Computed values

At the r²SCAN-D4/SMD//B3LYP-D4 with 12 explicit outer waters level, the aqueous equilibrium [La(H2PO4)(H2O)8]²⁺ + H2PO4⁻ ⇌ [La(H2PO4)2(H2O)6]⁺ + 2 H2O (ligand, in any protonation state: phosphate) (remark: the same calculation in ωB97M-V/SMD missed its lab check; the method's mean absolute error on like measurements is 2.9 log units) shows a log10 of the stability constant at 25 °C of 2.2. According to transition-state theory on HSE06-D3(BJ)//r²SCAN+rVV10, the reaction SiH2Cl2(g) + H* → SiH2Cl* + HCl(g) (exchange with a surface group; the two bonds swap partners) at a surface Si atom on H-covered 3C-SiC(001) 2×1 surface (1.52 nm² simulation cell) (remark: not checked against measurements) has a log10 of the reaction rate per free site in s⁻¹ from the gas at 1 Torr and 1100 °C of -5.5, a log10 of the reaction rate per free site in s⁻¹ from the gas at 1 Torr and 1350 °C of -4.1, a log10 of the reaction rate per free site in s⁻¹ from the gas at 1 Torr and 1600 °C of -3.1 and a base-10 logarithm of the rate constant (s⁻¹) at 1100 °C, with the adsorbed state as the initial state of 3.4. According to HSE06 ΔSCF on r²SCAN geometries, the metal atom (of those within 4 Å) whose 1s level changes most at interstitial H (charge +1) in amorphous In-Zn oxide (In:Zn = 1:1) (remark: not checked against measurements; a learned potential made the glass; some sites aren't minima in HSE06; some sites include a lasting rearrangement of the glass) has a Zn 2p ΔBE spread (1σ over the 14 selected sites that are Zn) of 0.33 eV. According to PBEsol on r²SCAN+rVV10 geometries, an unsupported (0001) nanosheet of 6 cation layers taken from the wurtzite polymorph of GaN (P6_3mc) (cell: 2×2, cell area: 35 Å², adsorbates per cell: 1 × (F⁻ on positive face + H⁺ on negative face)) (remark: not checked against measurements; the relaxation didn't fully converge; unsure, as the film's gap is nearly or fully closed in r2SCAN+rVV10; without spin, though a triplet is lower in r2SCAN+rVV10; it may have no barrier to the lower form; sensitive to the arrangement of H; only metastable) has an electron potential energy in vacuum outside the positive polar surface minus that outside the negative one of -0.49 eV. According to PBEsol + Landauer transport, Ni at the Σ7 (321)[-111] symmetric tilt grain boundary in fcc Rh (substituting for Rh, 1.23 solute atoms per nm²) (remark: the same calculation in r2SCAN missed its lab check on pure metals' clean boundaries; what a magnetic solute adds depends strongly on the functional; the functionals differ on the solute's moment; may not be converged; its magnetic state is unsure) has a spin-up specific resistance of 0.990 fΩ m² and a spin-down resistance-area product of 0.990 fΩ m². At the r²SCAN+rVV10 level, the reaction Ge-Se + H2S → Ge-SH + H-Se of one molecule with one Ge-Se bond in amorphous-phase GeSe2 (attack on Ge bonded to 4 Se, cleaving one typical 2.39 Å bond to Se that bridges 2 Ge at 80°) (remark: this method missed its lab check on reaction energies; a learned potential made the glass) shows an overall reaction energy from the free gas molecule and guest-free glass to the product (negative if downhill) of 0.39 eV. According to HSE06, Ca_{Ga}-Al_{Ga} in monoclinic Ga2O3 (defect charge 0, S = 1/2, Ga positions (6 × O, d_avg = 2.00 Å) and (6 × O, d_avg = 2.00 Å), ~C1 point symmetry) has an integrated spin density summed over all Al sites of -0.01 electrons, an integrated spin density summed over all Ca sites of 0.00 electrons, an integrated spin density summed over all Ga sites of -0.01 electrons and an integrated spin density summed over all O sites of 1.02 electrons. At the rev-vdW-DF2 level, Si-terminated hexagonal MoSi2(10-11) with subsurface interstitial O (O: 1.4 at./nm², strongest-binding site ≤ 2.15 Å deep) (remark: a host atom moved far off its site) shows a vertical offset of O above the highest atoms of the clean substrate of -0.79 Å, a shortest O–Si distance of 1.70 Å, a shortest O–Mo distance of 2.08 Å and a Bader charge on O of -1.36 e. At the PBE0-D3(BJ)/SMD//B3LYP-D4 level, F⁻-induced Si–O bond scission in the SiGe model cluster SiH(GeH3)2-OH in water (plus 3 explicit H2O, etchant conc. 1 M, proceeding associatively) (remark: this method missed its lab check) shows a free energy of the pre-reaction complex with respect to the isolated reactants at 25 °C of 16.6 kJ mol⁻¹, a Gibbs free energy of the first transition state (Si-F bond formation) relative to the separated reactants at 25 °C of 43.9 kJ mol⁻¹, a free energy ΔG of the reaction intermediate referenced to infinitely separated reactants (adduct, 25 °C) of 29.7 kJ mol⁻¹ and a Gibbs energy ΔG of the post-reactive complex relative to the reactants at infinite separation (25 °C) of 90.3 kJ mol⁻¹. According to ωB97X-D3(BJ), gaseous AsMe2(OSiMe3) (name: dimethyl(trimethylsiloxy)arsine) has an arsenic–carbon distance (centre to ligand) of 1.946 Å, a distance between As and O of 1.795 Å, an angle between two As–C bonds of 97 °, a smallest angle subtended at arsenic by its carbon and oxygen neighbours of 96 ° and a widest C–As–O angle of 97 °. At the LAK ΔSCF on r²SCAN geometries level, a Zn atom (neighbours O at 1.91, 1.98, 2.00 and 2.10 Å; nearest metal In at 3.00 Å) in amorphous In-Ga-Zn-O (In:Ga:Zn = 10:1:1) (defect-free, melt-quenched sample 7) (remark: not checked against measurements; a learned potential made the glass) shows a core-electron binding energy shift ΔCEBE of Zn 2p from the Zn mean in the defect-free film of 0.05 eV. According to r²SCAN, interstitial C at the Σ5 (210)[001] symmetric tilt grain boundary in fcc Cu (30-site bicrystal, 3.6 Å wide at its narrowest, GBs every 12 Å, one C atom per 0.14 nm² of GB, strained along the GB normal at 0 K with lateral lattice constants fixed, ε = 0 at the pristine bicrystal length, positive = tensile) has a normal stress at 0% strain of -2.7 GPa, a normal stress at 3% strain of 4.0 GPa, a normal stress at 6% strain of 9.3 GPa, a normal stress at 9% strain of 13.4 GPa, a normal stress at 12% strain of 16.3 GPa and a normal stress at 15% strain of 18.6 GPa. According to r²SCAN ΔSCF on HSE06 geometries, an O atom (bonded to 3 Zn at 1.88 to 2.00 Å and 1 Sn at 2.24 Å; bonded to the added Sn; 6.1 Å into the amorphous InGaZn4O7 from the other interface) at Sn on Zn's site with added H (charge +1; 6.2 Å into the amorphous InGaZn4O7 from the interface) in a stack of amorphous Al2O3 on amorphous InGaZn4O7 (remark: atoms' shifts narrowly missed their lab check; one small model of the interface; includes a wider rearrangement of the stack) has a ΔEB(O 1s) referenced to the average line position inside the a-InGaZn4O7 layer without the defect of 0.63 eV. According to HSE06 on r²SCAN geometries, interstitial He at the Lomer edge dislocation in C [Fd-3m] (Burgers vector 1/2⟨110⟩, line along ⟨110⟩, glide plane (001), core structure: 5/7 ring, one defect per 10.1 Å of line) (remark: not checked against measurements; the crystal between the cell's cores is strongly sheared) has a lowest-formation-energy charge state in the dislocation core, EF at midgap of 0.00 e, a thermodynamically stable defect charge state in bulk, midgap Fermi level of 0.00 e and a core-site defect level (0/-1) above bulk Ev of 4.01 eV. At the DD-RSH-CAM level, the Bi_{Ge} defect in argutite (GeO2) (remark: a charge may not be stable; this method missed its lab check on levels) shows a zero-phonon line for hole capture in charge state 0 of 3.85 eV, a Franck–Condon shift for hole capture at charge 0 of 1.19 eV, a mean phonon energy ħω for hole capture at q = 0 of 86 meV, a S (Huang–Rhys, lower bound) for h⁺ capture at q = 0 of 13.8, a classical energy barrier for hole capture by multiphonon emission at charge 0 of 1.50 eV and a luminescence peak if a centre of charge 0 captures a hole radiatively of 2.67 eV. At the r²SCAN level, an O atom (bonded to 4 Zn; 4.00 Å from the defect) at interstitial H (charge +1; as a hydroxyl; nearest metals Zn at 2.3 Å, Zn at 2.4 Å, In at 2.7 Å, Zn at 2.9 Å and Zn at 3.2 Å) in amorphous indium zinc oxide with an atomic In:Zn ratio of 1:3 (remark: such values missed their lab check; a learned potential made the glass; includes a lasting rearrangement of the glass) shows a ¹⁷O quadrupolar coupling constant C_Q of -1.76 MHz and an asymmetry parameter η of the electric field gradient tensor of 0.82. At the LDA level, tetragonal (P42/nmc) ZrO2 with uncompensated vacancies on 3.12% of the O sites (clamped to the polar phase's (111) plane at +2% biaxial strain, in its own lowest orientation, Zr32O62 cell) (remark: the same calculation in r2SCAN+rVV10 missed its lab check) shows an energy difference from the polar Pca2_1 film, E − E_film(Pca2_1) of 5.0 meV per formula unit. At the LAK on r²SCAN geometries level, an In atom (bonded to 5 O; 3.92 Å from the defect) at an O vacancy holding one H (charge +1; as H on metal; the missing O was bonded to 2 In and 1 Zn; nearest metals In at 2.1 Å, Zn at 2.5 Å, Zn at 2.6 Å, In at 2.7 Å and Zn at 3.2 Å) in amorphous In-Ga-Zn-O (In:Ga:Zn = 2:1:2) (remark: such values missed their lab check, which had only other elements; a learned potential made the glass) shows a C_Q(¹¹⁵In) of 265 MHz. At the optB88-vdW//rev-vdW-DF2 level, CH3CHNCH3(ads) → CH3CNCH3(ads) + H(ads) on NiSi(010) (Ni/Si termination, b < a < c) (remark: the same calculation in rev-vdW-DF2 missed its lab check) shows an energy barrier for the surface reaction from the adsorbed initial state of 0.75 eV and a TS energy vs. gas-phase reactant of -1.48 eV. According to RPBE//rev-vdW-DF2, an adlayer of dmbd on Al/Ru-terminated RuAl(110) (1.01 nm² cell, dmbd: 2,3-dimethylbutadiene) (remark: not checked against measurements) has a mean adsorption energy (per adsorbate, negative for favorable adsorption) at a surface density of 1.0 nm⁻² of -0.76 eV, a mean adsorption energy (per adsorbate, negative for favorable adsorption) at a surface density of 2.0 nm⁻² of -0.20 eV and a mean adsorption energy (per adsorbate, negative for favorable adsorption) at a surface density of 3.0 nm⁻² of 0.50 eV. At the PBEsol level, polar orthorhombic (Pca21) HfO2 with V on 12.5% of the cation sites and N on 6.25% of the anion sites (stress-free, one quasi-random Hf28V4O60N4 cell) shows a one third of the trace of the static dielectric tensor at fixed strain of 26.7, a static dielectric constant along the long a axis at fixed strain of 20.9, a low-frequency dielectric constant along [010], clamped cell of 29.7 and a static dielectric constant along the polar c axis at fixed strain of 29.5. According to rev-vdW-DF2, a single F atom adsorbed on free-standing puckered SnSe monolayer (remark: a carrier spreads over the cell; one charge is never the lowest in HSE06 (negative U); its spin or shape changed in this method; such values missed their lab check) has an E(1+/0) - E_VBM of -0.02 eV, a donor ionization energy (1+/0) of 1.03 eV, a vacuum-referenced (+1/0) charge transition level of -4.55 eV, an acceptor ionization energy (0/1-) of 0.22 eV, an E_CBM - E(0/1-) of 0.79 eV and a vacuum-referenced (0/-1) charge transition level of -4.31 eV. At the harmonic transition-state theory on RPBE//rev-vdW-DF2 level, the reaction SiH3CH2CHCH2* → SiH2CH2CHCH2* + H* on Co/Si-terminated CoSi2(110) (remark: it probably has a faster way to split; the saddle is mainly another motion than the bond's breaking) shows a 200 °C forward rate constant, log10(k/s⁻¹) of 5.0, a 300 °C forward rate constant, log10(k/s⁻¹) of 6.3, a 400 °C forward rate constant, log10(k/s⁻¹) of 7.2, a log10 of the reverse reaction rate per site in s⁻¹ at unit coverages and 300 °C of 3.8 and a common logarithm of the reaction probability per molecule striking the surface from the gas at 300 °C of -7.7. According to r²SCAN on HSE06 geometries, Y_{Zr}-F_{O} in m-ZrO2 (charge +1, spin 1/2, on the O site with 3 Zr at a mean 2.09 Å, about C1 symmetry, nucleus: Zr with 7 O at 2.07 to 2.19 Å, 2.16 Å from the atom with the most spin) (remark: the isotropic part lacks core polarization; in a test radical the isotropic part was over 25% off the all-electron value) has a Zr-91 spin-dipolar hyperfine constant A_dip (A∥ = A_iso + 2A_dip) of -0.68 MHz.